DFT-r2SCAN predicts that Co at the Σ11 (332)[1-10] symmetric tilt grain boundary of fcc Cu (one Cu atom replaced by solute per 1.20 nm² of GB, 2.7 Å from the boundary plane) (remark: this method missed its lab check) has an E_seg relative to a substitutional site in bulk Cu (negative if bound) of 0.01 eV.